Calculated properties

Formula; Symmetry; System; Functional; Remark; Energy of formation [eV/atom]; experiment
Li2CaAg2Bi2; R-3m; -; PBEsol; -; -0.45; -
TiMoNi4Ag2; P-4m2; -; PBEsol; -; 0.22; -
In5Ga3P8; C2/m; -; PBEsol; -; -0.03; -
PdNi6; R-3m; -; r2SCAN-L; doubtful: it includes the strain energy of another functional's geometry; 0.06; -
ScGeSbTe4; R3m; -; SCAN; doubtful: it includes the strain energy of another functional's geometry; -0.50; -
Ba2SrIn3Si3H3; R3; -; PBEsol; -; -0.38; -
ZrCuAl; Imma; -; PBEsol; -; -0.42; -
CoMoAs2; P63/mmc; -; RPA@r2SCAN; -; -0.27; -
Ga4Sb4P5As3; Pmm2; -; PBEsol; -; 0.02; -
CoAg6Al; P4/mmm; -; PBEsol; "not the ground state; doubtful"; 0.13; -
LaCo2As2; I4/mmm; -; PBEsol; -; -0.81; -
Li6MoO6; R-3; -; MS-PBEl; -; -2.02; -
MnRhNiGa; Pmmm; -; HSE06; doubtful: it includes the strain energy of another functional's geometry; -0.61; -
TiWAs2; Pmc21; -; HSE06; doubtful: it includes the strain energy of another functional's geometry; -0.56; -
Ag2CdSnSe4; Aem2; -; PET-OMat-S (machine-learned potential); -; -0.29; Ag2CdSnSe4 (orthorhombic, Cmc21): formation enthalpy -300.8 kJ/mol (298 K, EMF)
Al6Ge5; R-3c; -; HSE06; doubtful: it includes the strain energy of another functional's geometry; 0.02; -
MgIrRuFeC; Pmmm; -; PBEsol; not the ground state; -0.02; -
SrHgGeSe4; Ama2; -; PET-OMat-S (machine-learned potential); -; -0.77; -
NaCaAs; F-43m; -; PET-MAD-S 1.6 (machine-learned potential); -; -1.06; -
BeCo2Si; P4/mmm; -; RPA@PBEsol; doubtful: it includes the strain energy of another functional's geometry; -0.38; -
KLaHf2O6; Amm2; initial space group Cm; PBEsol; -; -3.40; -
WTi2Se6; P-6m2; -; RPA@r2SCAN; -; -0.91; -
SrBa2PbTe4; P2/m; -; LDA; doubtful: it includes the strain energy of another functional's geometry; -1.41; -
ordered CdS0.75Te0.25; Cmmm; -; r2SCAN; -; -0.58; -
KU2S6; Immm; -; MS-B86bl; doubtful: it includes the strain energy of another functional's geometry; -1.02; -
SrIn5O8; F-43m; -; r2SCAN; -; -1.95; -
La4HfZrO10; Amm2; -; PBEsol; -; -3.53; -
Fr4CdP2; R-3m; -; PET-MAD-S 1.6 (machine-learned potential); -; -0.38; -
Ti2CoRuSi2; R3m; -; RPA@r2SCAN; -; -0.26; -
Sr3Fe2O4F2; I4/mmm; -; PBEsol; -; -2.47; -
Co2WAl2; I4/mmm; -; LDA; -; 0.22; -
PbHg3SeTe3; Pmm2; -; PET-OMat-S+D3(BJ) (machine-learned potential); -; -0.11; -